Mg2BN2Br, thin (010)-oriented layer, thickness of about 10 Å, with substitution of the outermost B by Ga by r2SCAN meta-GGA -> calculated lowest direct band-gap energy E_dir 2.378 eV
BaTiO3 (001) surface in C2/m, #12, 6.0 Å thick by r2SCAN meta-GGA -> calculated lowest direct band-gap energy E_dir 4.178 eV [experimental value: bulk BaTiO3 (P4mm): smallest direct gap 3.05 eV (298 K, optical absorption)]
MoReS4 in Cm, #8 by HSE03 -> calculated lowest direct band-gap energy E_dir 0.970 eV
Ge3SSeTe (010) surface in Cm, #8, 5.9 Å thick by HSE06 hybrid DFT -> calculated lowest direct band-gap energy E_dir 1.103 eV
Ta2TiSiC4 (11-20) surface in P3m1, #156, 4.9 Å thick by HISS -> calculated lowest direct band-gap energy E_dir 0.864 eV
Cd3ZnTe4 (110) surface in Pmc2_1, #26, 8.6 Å thick by HSE06 hybrid DFT -> calculated lowest direct band-gap energy E_dir 2.305 eV
ZrO2, thin (001)-oriented layer, thickness of about 8 Å, with substitution of the outermost O by S by DFT-LDA -> calculated lowest direct band-gap energy E_dir 1.597 eV
1T-HfS2 in P-3m1, sheet, 3 layers by PBE0@PBE -> calculated lowest direct band-gap energy E_dir 3.663 eV
In3Al2AsSb4 in C2, (100) surface, 9.9 Å film by HISS -> calculated lowest direct band-gap energy E_dir 1.474 eV
CdZn4Te5 (100) surface in I-4, #82, 19.4 Å thick by HSE06 hybrid DFT -> calculated lowest direct band-gap energy E_dir 1.909 eV
Ga2Al2NP3 (11-20) surface in R3m, #160, 3.7 Å thick by HSE06 hybrid DFT -> calculated lowest direct band-gap energy E_dir 3.127 eV
Li2BaSrSb2 (11-20) surface in P-3m1, #164, 9.7 Å thick by r2SCAN meta-GGA -> calculated lowest direct band-gap energy E_dir 1.384 eV